Simulation summary

RuOCp adsorbed on Ru(10-11) was studied in rev-vdW-DF2 (remark: this method missed its lab check), where its formation energy referenced to solid Ru and gas-phase CH4, H2O and H2 equals 4.12 eV. Within r2SCAN+rVV10//rev-vdW-DF2, Mo(110) with adsorbed CH3CH2CH2C (remark: the same calculation in rev-vdW-DF2 missed its lab check) is found to have an energy of formation from CH4(g) and H2(g) of 1.96 eV.